First-principles data

[transition-state theory on optB88-vdW//r²SCAN+rVV10 (no better than guessing on published processes)] bare W(110) vs. methylated a-SiO₂ as a SiOCH model (2.8 nm⁻² Si-CH₃, 1.4 nm⁻² OH), initial uptake of bis(ethylcyclopentadienyl)ruthenium after the inhibitor butanal (100 Pa; a layer with a one-molecule gap in each cell wherever it stays), p_precursor = 10 Pa (remark: r2SCAN+rVV10 missed its lab check on sticking probabilities; first steps on ideal surfaces, not a film's selectivity; one patch of a glass that a learned potential made; the limits are for a further step that takes 1 s or no time; the slab may have a lower form; this approach missed its lab check on selectivity; uptake on SiOCH may be too high; uptake on W(110) may be too high): lower bound on log10 of the ratio of uptake rates, W(110) to SiOCH, at 150 °C = 14.0, upper limit of log10 of the uptake rate on W(110) over that on SiOCH at 150 °C = 17.7